DFT results

With DFT-r2SCAN, we obtain for Li2Fe11Pd3N4 [Pmmm] an energy relative to the most stable decomposition products of 21 meV atom⁻¹ and a N(E$_F$) of 0.33 per eV per atom. Calculations on ZnCu$_2$B$_2$S$_5$ [C2, #5] with DFT-HSE06 yield a magnetic moment per atom of 0.0 μB/atom. Calculations on ScAl3N4 [Pm] with DFT-r2SCAN yield a mass density of 3.34 g/cc, an energy relative to the most stable decomposition products of 140 meV atom⁻¹ and an E$_{coh}$ of 5.87 eV atom⁻¹. With DFT-HSE06, we obtain for CdNa$_2$Se$_2$ [C2/c, #15] a magnetic moment per atom of 0.0 μB/atom. Calculations on CrCdF$_6$ [R-3, #148] with r2SCAN+U yield a maximum local magnetic moment of 1.64 Bohr magnetons, a μ_0M_s of 0.22 T and an energy of the lowest non-ferromagnetic order relative to the ferromagnetic state of 0.0 meV per magnetic atom. Calculations on NbVO4 [I41md] with r2SCAN+U yield an enthalpy of formation of -2.8 eV atom⁻¹. Calculations on α-magnesium sesquicarbide with DFT-r2SCAN yield a shear elastic modulus of 49 GPa and an elastic modulus of 127 GPa. Calculations on lutetium oxide (Lu$_2$O$_3$) [P-4m2, #115] with DFT-r2SCAN yield a magnetic moment per atom of 0.0 μB/atom. Calculations on the (10-11) surface of Cu$_2$Y [P6/mmm, #191] with DFT-r2SCAN yield an E$_{vac}$ − E$_F$ of 3.5 eV. Calculations on VO2 [C2/m] with DFT-PBE yield a magnetic moment per atom of 0.0 μB/atom. Calculations on K2MnCl5 [Pnma] with r2SCAN+U yield a mass density of 2.48 g/cc and an energy relative to the most stable decomposition products of 20 meV atom⁻¹. With PBE0, we obtain for AlLi$_2$NaF$_6$ [Pna2$_1$, #33] a computed direct gap E$_g$^dir of 10.49 eV, a mass density of 2.77 g/cc and an energy relative to the most stable decomposition products of 32 meV atom⁻¹. Calculations on Lu(OH)F2 [Pnma] with DFT-PBE yield a mass density of 7.06 g/cc, an energy relative to the most stable decomposition products of 103 meV atom⁻¹ and an E$_{coh}$ of 5.34 eV atom⁻¹. Calculations on C$_3$Sb [P-3m1, #164] with r2SCAN+rVV10 yield a mass density of 3.83 g/cc, an energy relative to the most stable decomposition products of 44 meV atom⁻¹, an E$_{coh}$ of 6.44 eV atom⁻¹ and a N(E$_F$) of 0.00 per eV per atom. Measurements on Ba(OH)2 (phase not stated) find a density of 4.5 g/cm³ (powder, relative density). Calculations on Ba(OH)2 [Pnma] with DFT-r2SCAN yield a mass density of 4.07 g/cc, an energy relative to the most stable decomposition products of 15 meV atom⁻¹ and an E$_{coh}$ of 4.40 eV atom⁻¹. With DFT-r2SCAN, we obtain for EuPb$_2$SbO$_6$ [R-3, #148] an enthalpy of formation of -1.9 eV atom⁻¹.